First-principles data

At the r²SCAN level, a Nb-on-Ti substitution (site 2 of 2) in titanium trialuminide (space group #139) (12.5% Nb) shows a unit-cell parameter a of 3.849 angstrom, a unit-cell parameter c of 33.66 angstrom, an avg. dopant–NN distance (12 neighbors) of 2.826 angstrom and a change in average atomic volume of 0.107 %.
According to r²SCAN, a neutral W vacancy (site 2 of 2) in W4Mo3 (space group C2/m) (28-atom cell) has an average outward relaxation of the first-neighbor shell around the defect of -0.017 angstrom and a maximum displacement of a host atom from its unrelaxed position of 0.032 angstrom.
At the rev-vdW-DF2 level, a neutral vacant Pt site (3-fold site) in platinum sesquisulfide (space group #166) (40-atom cell) shows an electronic DOS in a window of about ±0.4 eV centered on the Fermi energy of 0.254 states/eV per atom.
According to GGA-PBEsol, a neutral Zr self-interstitial in BaZrIr (space group #129) (24-atom cell, from the pure elements) has a formation energy E_f of 2.4 eV.